compound, space group, system, method, remark, surface energy σ [J/m2]
α-rhombohedral B, -, "(0001)-oriented surface, slab thickness = 4.2 Å", r2SCAN meta-GGA, -, 3.66
orthorhombic In4Cu, "Ccce, orthorhombic", "(110)-oriented surface, slab thickness = 8.2 Å", DFT (PBEsol), -, 0.68
C40 VSi2, -, "(0001)-oriented surface, slab thickness = 4.2 Å", DFT (PBEsol), -, 2.34
TaSi2, Fddd, "(001) surface, 13.0 Å film", DFT (PBE), -, 2.21
monoclinic Cu2GeS3, "Cc, monoclinic", "(010)-oriented surface, slab thickness = 11.2 Å", DFT (PBEsol), -, 0.50
rock-salt LiCl, -, "(110)-oriented surface, slab thickness = 9.0 Å", DFT (PBEsol), -, 0.39
LaY2LuO6, P3m1, "(11-20) surface, 5.5 Å film", r2SCAN meta-GGA, doubtful: it includes the strain energy of another functional's geometry, 1.41
orthorhombic Al2CuCo, "Pmn21, orthorhombic", "(100)-oriented surface, slab thickness = 8.2 Å", DFT (PBEsol), -, 1.56
trigonal Al2InAs3, "P3m1, trigonal", "(11-20)-oriented surface, slab thickness = 8.3 Å", SCAN, doubtful: it includes the strain energy of another functional's geometry, 0.71
Nb3Sn, Pm-3m, "(111) surface, 4.8 Å film", WC, doubtful: it includes the strain energy of another functional's geometry, 1.76
trigonal AlGaNAs, "P3m1, trigonal", "(11-20)-oriented surface, slab thickness = 5.3 Å", DFT-LDA, doubtful: it includes the strain energy of another functional's geometry, 0.63
Ga2Al2SiO8, C2/m, "(001) surface, 7.5 Å film", DFT (PBEsol), -, 1.47
monoclinic Ni2Rh3, "C2/m, monoclinic", "(100)-oriented surface, slab thickness = 11.3 Å", DFT (PBE), -, 2.13
orthorhombic ordered PtGe0.5Si0.5, "Pmn21, orthorhombic", "(100)-oriented surface, slab thickness = 7.3 Å", DFT (PBEsol), -, 1.53
HfCoNiSi2, I-4m2, "(100) surface, 5.5 Å film", PBE+rVV10L, doubtful: it includes the strain energy of another functional's geometry, 2.63
tetragonal NbHf4C5, "I4/mmm, tetragonal", "(110)-oriented surface, slab thickness = 6.9 Å", DFT (PBEsol), -, 1.88
monoclinic ordered Cd0.75Hg0.25Te, "Cm, monoclinic", "(010)-oriented surface, slab thickness = 4.6 Å", DFT (PBEsol), -, 0.20
Ga4AlP5, R3m, "(11-20) surface, 7.6 Å film", MACE-MPA-0 (machine-learned potential), -, 0.74
trigonal ZrCu2P2, "P-3m1, trigonal", "(0001)-oriented surface, slab thickness = 12.2 Å", DFT-LDA, doubtful: it includes the strain energy of another functional's geometry, 0.88
hcp Ir, -, "(10-10)-oriented surface, slab thickness = 14.1 Å", WC, doubtful: it includes the strain energy of another functional's geometry, 2.62
ZrTaC2, P4/mmm, "(110) surface, 9.2 Å film", DFT-LDA, doubtful: it includes the strain energy of another functional's geometry, 1.79
orthorhombic Al4TaTi, "Amm2, orthorhombic", "(010)-oriented surface, slab thickness = 3.9 Å", DFT (PBEsol), doubtful: it includes the strain energy of another functional's geometry, 2.11
rhombohedral AlCo, "R-3m, rhombohedral", "(11-20)-oriented surface, slab thickness = 9.4 Å", DFT (PBEsol), -, 2.10
orthorhombic RuZrP, "Pnma, orthorhombic", "(001)-oriented surface, slab thickness = 14.6 Å", DFT (PBEsol), -, 2.63